Simulation summary

Q: What does r2SCAN+rVV10 give for a Mo(110) coating on MoN(10$\bar{1}$0)?
A: The separation work is 4.04 J/m2, the min(W$_{sep}$, 2γ_metal) is 4.04 J/m2, the angle of contact is 79 degrees and the separation between the metal and substrate slabs is 1.62 Å.

Task: estimate the r2SCAN+rVV10 result for an Ag(111) coating on RuO$_{2}$(100).
Answer: separation work 1.15 J/m2, min(W$_{sep}$, 2γ_metal) 1.15 J/m2, angle of contact 94 degrees and separation between the metal and substrate slabs 1.92 Å

Q: What does r2SCAN+rVV10 give for Al(001) on Ta-ended TaN(10−12) (tungsten carbide structure) (remark: this method failed its lab check)?
A: The separation work is 3.08 J/m2, the min(W$_{sep}$, 2γ_metal) is 2.39 J/m2 and the angle of contact is 0 degrees.

Task: estimate the r2SCAN+rVV10 result for a La(001) coating on Ta$_{2}$O$_{5}$(100).
Answer: separation between the metal and substrate slabs 0.62 Å

Task: estimate the r2SCAN with HSE06 band edges result for PdIn on an AlGaN$_{2}$(000$\bar{1}$) substrate (remark: this method failed its lab check).
Answer: n-type SBH 3.00 eV and p-type SBH 1.19 eV

Task: estimate the r2SCAN with HSE06 band edges result for ScCo on AlN(000-1) (remark: this method failed its lab check).
Answer: n-type SBH 1.17 eV and p-type SBH 4.43 eV

Q: What does r²SCAN give for a film of crystalline V$_{3}$W on ZrO$_{2}$, interfacial oxygen 2 nm⁻² (remark: a learned potential made the glass)?
A: The Φ$_{m}$ of the separated electrode is 4.779 eV and the work per unit area to separate the interface without relaxation is 3.562 J/m2.

Q: What does r2SCAN+rVV10 give for Pnma PdSi(111) on top of P6$_{3}$/mmc PtSn(10$\bar{1}$0)?
A: The ideal work of separation (W$_{sep}$) is 2.27 J/m2, the shortest film–substrate distance is 2.37 Å and the work function of PdSi minus that of PtSn is 0.35 eV.